DFT results

ωB97M-V/SMD//B3LYP-D4 run on transition state in the aqueous cleavage of the Ge-H bond of GeH(GeH3)2-H (a cluster model of germanium) by water (helped by H3PO4), 3 further explicit waters, etchant at 1 mol/L, direct path with no adduct; at this point: Ge-O forms, Ge-H breaks and 3 H transfers finished: Wiberg index of the scissile Ge–H bond to the leaving group = 0.40, central Ge atomic charge (IAO) = 0.34 e, IAO atomic charge on the departing H atom = -0.16 e, Wiberg bond index (WBI) for the incipient Ge–O bond = 0.23